First-principles data

Within LDA, C54 TiSi2 is found to have a near-Fermi-level density of states (DOS, window half-width ≈ 0.4 eV) of 0.362 states/eV per atom.
Si3C (P-4m2) was studied in r²SCAN, where its near-Fermi-level density of states (DOS, window half-width ≈ 0.4 eV) equals 0.085 states/eV per atom.
A Ga_Si center (next to 2 Ge and 2 Si) in Si2CGe (Pmm2) (1 in 16) was studied in PBE, where its near-Fermi-level density of states (DOS, window half-width ≈ 0.4 eV) equals 0.185 states/eV per atom.
Within PBE, a V_Zn⁰ center in Sr3Zn4Sb4 (C2/m) (33-atom cell) is found to have a near-Fermi-level density of states (DOS, window half-width ≈ 0.4 eV) of 0.319 states/eV per atom.
Within r²SCAN, SnSi2Ge3 (P3m1) is found to have a near-Fermi-level density of states (DOS, window half-width ≈ 0.4 eV) of 0.060 states/eV per atom.
A Cu_Pd center in PdCo2Si6 (P-3m1) (1 in 4) was studied in PBEsol, where its near-Fermi-level density of states (DOS, window half-width ≈ 0.4 eV) equals 0.248 states/eV per atom.
HfZrTi4N6 (C2/m) was studied in PBEsol, where its near-Fermi-level density of states (DOS, window half-width ≈ 0.4 eV) equals 0.367 states/eV per atom.
Within r²SCAN, ordered Hf0.5Ti0.5N (P1) is found to have a near-Fermi-level density of states (DOS, window half-width ≈ 0.4 eV) of 0.370 states/eV per atom.